PW91 run on CCrNTa [Pmm2, No. 25] finished: density of states within about 0.2 eV of the Fermi level = 0.201 states/eV per atom, mean Fermi velocity = 3.108 10⁵ m/s
revPBE run on ordered Ta0.5Nb0.5Mo [P2/m, No. 10] finished: density of states within about 0.2 eV of the Fermi level = 0.706 states/eV per atom, mean Fermi velocity = 5.738 10⁵ m/s